formula & space group & system & method & remark & result \\
\hline
tetragonal TiMgO$_{3}$ & P4mm & - & GGA-PBEsol & doubtful & hole conductivity effective mass (directional harmonic mean) 1.375 m₀ \\
orthorhombic SnTi$_{2}$PbO$_{6}$ & Amm2 & -1.5% strain applied along the [100] axis & HSE & doubtful & hole conductivity effective mass (directional harmonic mean) 0.647 m₀ \\
monoclinic Hg$_{2}$PdIn$_{2}$Cl$_{8}$ & C2/m & - & rVV10 & doubtful & hole conductivity effective mass (directional harmonic mean) 1.194 m₀ \\
cubic TiZrSrBaO$_{6}$ & F$\bar{4}$3m & +4.5% strain applied along the [001] axis & r²SCAN & doubtful & hole conductivity effective mass (directional harmonic mean) 1.297 m₀ \\
trigonal Al$_{4}$Ga$_{2}$As$_{5}$P & P3m1 & - & GGA-PBEsol & - & hole conductivity effective mass (directional harmonic mean) 0.206 m₀; median of the optical transition energies 4.102 eV \\
CsRbAgAs & P21/m & - & GGA-PBEsol & - & hole conductivity effective mass (directional harmonic mean) 1.380 m₀ \\
hexagonal SnSSe & P6$_{3}$mc & - & rev-vdW-DF2 & - & hole conductivity effective mass (directional harmonic mean) 0.980 m₀; shear modulus (VRH average) 21.15 GPa; Young's modulus E in the Hill approximation 52.35 GPa; c$_{11}$ 108.6 GPa; c$_{12}$ 30.52 GPa \\
CdMnS2 & Cm & - & LDA & doubtful & hole conductivity effective mass (directional harmonic mean) 0.859 m₀ \\
KMgAsO4 & I-4 & - & r²SCAN & - & hole conductivity effective mass (directional harmonic mean) 5.596 m₀; shear modulus (VRH average) 11.65 GPa; Young's modulus E in the Hill approximation 32.13 GPa; c$_{11}$ 80.54 GPa; c$_{12}$ 27.95 GPa \\
monoclinic CaOF & C2/m & (001) plane strained biaxially by +3.6% & PBEsol+D3(BJ)-ATM & doubtful & hole conductivity effective mass (directional harmonic mean) 7.703 m₀ \\
ZnSiO3 & Pnma & - & r2SCAN+D3(BJ) & - & hole conductivity effective mass (directional harmonic mean) 1.963 m₀; median of the optical transition energies 12.80 eV \\
rhombohedral Zn$_{5}$Be$_{2}$S$_{7}$ & R3m & (0001) biaxial strain, ε$_{∥}$ = +3%, ε$_{⊥}$ = 0 & GGA-PBEsol & - & hole conductivity effective mass (directional harmonic mean) 0.528 m₀; elastic strain energy 17.25 meV atom⁻¹; average in-plane stress (tensile positive) 5.074 GPa \\
monoclinic C$_{5}$H$_{5}$FAtN & P2$_{1}$/m & - & HSE06+D3 & doubtful & hole conductivity effective mass (directional harmonic mean) 2.067 m₀ \\
rhombohedral Cd$_{4}$MgS$_{3}$Se$_{2}$ & R3m & - & optB88-vdW & - & hole conductivity effective mass (directional harmonic mean) 0.386 m₀ \\
Li3Nb2S11 & C2/c & - & GGA-PBEsol & - & hole conductivity effective mass (directional harmonic mean) 1.361 m₀; shear modulus (VRH average) 6.12 GPa; Young's modulus E in the Hill approximation 15.71 GPa; Poisson's ratio ν$_{H}$ in the Hill approximation 0.283; polycrystalline longitudinal sound velocity 2.791 km s⁻¹ \\
Mg2SiO4 & P-3m1 & -0.8% biaxial strain in the (0001) plane & MS2 & - & hole conductivity effective mass (directional harmonic mean) 3.344 m₀; elastic strain energy 1.219 meV atom⁻¹; average in-plane stress (tensile positive) -2.039 GPa \\
tetragonal ordered Mg$_{0.4}$Hg$_{0.6}$S & I$\bar{4}$m2 & - & rSCAN & - & hole conductivity effective mass (directional harmonic mean) 0.373 m₀ \\
rhombohedral LuSiO & R$\bar{3}$m & +3.38% [11$\bar{2}$0]/[1$\bar{1}$00] shear strain & r2SCAN-L & - & hole conductivity effective mass (directional harmonic mean) 0.607 m₀ \\
orthorhombic Ti$_{2}$Ba$_{3}$O$_{7}$ & Imm2 & (010) plane strained biaxially by -3% & GGA-PBEsol & doubtful: two programs disagree under PBEsol & hole conductivity effective mass (directional harmonic mean) 0.741 m₀ \\
monoclinic AgH$_{4}$C$_{2}$N$_{3}$Te$_{2}$ & P2$_{1}$/c & - & r2SCAN+D3(BJ) & - & hole conductivity effective mass (directional harmonic mean) 1.208 m₀; shear modulus (VRH average) 7.24 GPa; Young's modulus E in the Hill approximation 18.85 GPa; Poisson's ratio ν$_{H}$ in the Hill approximation 0.301 \\
chalcopyrite CuBSe$_{2}$ & - & (001) plane strained biaxially by -1.5% & GGA-PBEsol & - & hole conductivity effective mass (directional harmonic mean) 0.353 m₀; median of the optical transition energies 4.482 eV; elastic strain energy 3.585 meV atom⁻¹; average in-plane stress (tensile positive) -2.288 GPa \\
Ga$_{2}$InTeSe$_{2}$ & - & two-dimensional structure, uniaxial strain of +2% in the sheet plane, transverse to the shortest primitive vector & LDA & - & hole conductivity effective mass (directional harmonic mean) 0.217 m₀; elastic strain energy 2.410 meV atom⁻¹; 2D uniaxial stress σ (positive in tension) 1.172 N/m \\
orthorhombic Mg$_{3}$BeSeTe$_{3}$ & Amm2 & - & GGA-PBEsol & - & hole conductivity effective mass (directional harmonic mean) 0.388 m₀; shear modulus (VRH average) 15.74 GPa; Young's modulus E in the Hill approximation 42.16 GPa; Poisson's ratio ν$_{H}$ in the Hill approximation 0.339; polycrystalline longitudinal sound velocity 4.046 km s⁻¹ \\
cubic Ta$_{3}$Ba$_{4}$LiO$_{12}$ & Im$\bar{3}$m & - & mBJ & doubtful & hole conductivity effective mass (directional harmonic mean) 2.381 m₀ \\